Computed values

formula, symmetry, theory, average interband ε₂ between 800 and 2500 nm
orthorhombic Sr₃In₂Sn₃, Cmcm, DFT-r2SCAN, 26
orthorhombic VWB₂, Pmc2₁, DFT-r2SCAN, 39
hexagonal Y₃Ge₅, P6̄2c, DFT-r2SCAN, 33
orthorhombic Hf₂RuIr, Cmcm, DFT-r2SCAN, 34
monoclinic Ca₃Ga₂Ge₄, C2/m, DFT-r2SCAN, 14
hexagonal Ta₂Co₃Si, P6₃/mmc, DFT-r2SCAN, 56
tetragonal Sc₂Al₂Ge₂C, I4/mmm, DFT-r2SCAN, 22
monoclinic ZrTi₄Ru, C2/m, DFT-r2SCAN, 39
tetragonal Sr₂Ga₃Al₅, P4̄m2, DFT-r2SCAN, 21
tetragonal NbPd₂Pt, I4/mmm, DFT-r2SCAN, 20
tetragonal SmOs₄B₄, P4₂/n, DFT-r2SCAN, 18
orthorhombic Ni₅Si₃, Cmmm, DFT-r2SCAN, 17
orthorhombic Y₆CuZn₅, Cmmm, DFT-r2SCAN, 16
orthorhombic Ca₂Au₇, Cmcm, DFT-r2SCAN, 47
orthorhombic PtAg₅, Cmmm, DFT-r2SCAN, 30
orthorhombic NiRuIr, Imm2, DFT-r2SCAN, 101